DFT results

HfTi4N5 (#139), spin-orbit: if heavy
functional: derived from Eliashberg theory (on r2SCAN's linear response, with PBEsol's spin-orbit correction)
pair-breaking current density in the absence of defects: 210 MA/cm²

Rh2Te (I4/mmm), spin-orbit: if heavy
functional: derived from Eliashberg theory (on r2SCAN's linear response, with PBEsol's spin-orbit correction)
pair-breaking current density in the absence of defects: 1 MA/cm²

TlBi (#11), spin-orbit: if heavy
functional: derived from Eliashberg theory (on r2SCAN's linear response, with PBEsol's spin-orbit correction)
pair-breaking current density in the absence of defects: 29 MA/cm²

Nb3W (Immm)
functional: derived from Eliashberg theory (on r2SCAN's linear response, with PBEsol's spin-orbit correction)
pair-breaking current density in the absence of defects: 85 MA/cm²

HfTi3N4 (#221), spin-orbit: if heavy
functional: derived from Eliashberg theory (on r2SCAN's linear response, with PBEsol's spin-orbit correction)
pair-breaking current density in the absence of defects: 217 MA/cm²